{"formula": "MgCu2-type SrAl₂", "sg": "Fd-3m, cubic", "xc": "DFT-r2SCAN", "wavelength (dip in reflectance) [nm]": 520, "reflectance (dip in reflectance) [%]": 51}
{"formula": "BaFe(SeO₄)₂", "sg": "P-1, triclinic", "xc": "r²SCAN+U", "electrons per atom (filled shells, O 2p)": 4.9, "band centre from the valence band top (filled shells, O 2p) [eV]": -4.23}
{"formula": "RbYBeTe₃", "sg": "Cmcm, orthorhombic", "xc": "r²SCAN+rVV10", "calculated least direct gap [eV]": 1.75, "calculated band gap with spin-orbit coupling [eV]": 1.42}
{"formula": "TbAu₂Si₂", "sg": "I4/mmm, tetragonal", "xc": "DFT-r2SCAN", "mean Bader basin volume (Tb) [Å³]": 17.3, "mean Bader basin volume (Au) [Å³]": 21.6, "mean Bader basin volume (Si) [Å³]": 15.6}